DFT results

Crystal  Symmetry  System  Theory  Calculated smallest direct gap [eV]
ordered ZnSn₀.₅Si₀.₅O₃  R3, rhombohedral  under biaxial strain of +3% in the (0001) plane  HSE06@PBE  3.446